Ca2Rh3PtGe4 (P-4m2) was studied in r²SCAN, where its energy width ΔE of the hyperbolic window equals 0.00 eV and its average interband ε₂ between 800 and 2500 nm equals 45.